Crystal  Space group  System  Functional  Result
ScInGa2O6  Cm  +2% biaxial strain in the (001) plane  PBEsol  d_max from O to its first coordination shell 2.235 Å; out-of-plane strain normal to (001) -1.663 %
beta-Y2Si2O7  C2/m, No. 12  biaxial ε∥ = -2%, (100) plane  r2SCAN  d_max from O to its first coordination shell 1.639 Å; out-of-plane strain normal to (100) 1.652 %
InGaScAlO6  Cm, No. 8  uniaxial [010] strain of +3%  PBEsol  d_max from O to its first coordination shell 2.107 Å; average lateral strain -0.685 %
HfZr2O6  Immm, No. 71  under 16 GPa  PBEsol  d_max from O to its first coordination shell 2.155 Å; dilatation ΔV/V -5.330 %